## GdB2C2 [P4/mbm, no. 127]
r²SCAN results
optical reflectivity R at 450 nm: 23 %
optical reflectivity R at 550 nm: 26 %
optical reflectivity R at 633 nm: 33 %
optical reflectivity R at 650 nm: 36 %

## Sc3Mo2Si3 [P63/mcm, no. 193]
r²SCAN results
optical reflectivity R at 450 nm: 48 %
optical reflectivity R at 550 nm: 52 %
optical reflectivity R at 633 nm: 55 %
optical reflectivity R at 650 nm: 56 %

## Ta4Nb4Au [I4/mmm, no. 139]
r²SCAN results
optical reflectivity R at 450 nm: 53 %
optical reflectivity R at 550 nm: 59 %
optical reflectivity R at 633 nm: 62 %
optical reflectivity R at 650 nm: 63 %

## ScHfZn6 [Amm2, no. 38]
r²SCAN results
optical reflectivity R at 450 nm: 48 %
optical reflectivity R at 550 nm: 55 %
optical reflectivity R at 633 nm: 59 %
optical reflectivity R at 650 nm: 59 %

## Y2PdAu3Al4 [P-4m2, no. 115]
r²SCAN results
optical reflectivity R at 450 nm: 42 %
optical reflectivity R at 550 nm: 50 %
optical reflectivity R at 633 nm: 60 %
optical reflectivity R at 650 nm: 60 %

## Zr3Au2Al [P4/mmm]
r²SCAN results
optical reflectivity R at 450 nm: 44 %
optical reflectivity R at 550 nm: 55 %
optical reflectivity R at 633 nm: 60 %
optical reflectivity R at 650 nm: 59 %

## LaRu2 [P63/mmc, no. 194]
r²SCAN results
optical reflectivity R at 450 nm: 61 %
optical reflectivity R at 550 nm: 62 %
optical reflectivity R at 633 nm: 66 %
optical reflectivity R at 650 nm: 67 %

## MAX-phase Hf2GeC
r²SCAN results
optical reflectivity R at 450 nm: 51 %
optical reflectivity R at 550 nm: 51 %
optical reflectivity R at 633 nm: 51 %
optical reflectivity R at 650 nm: 51 %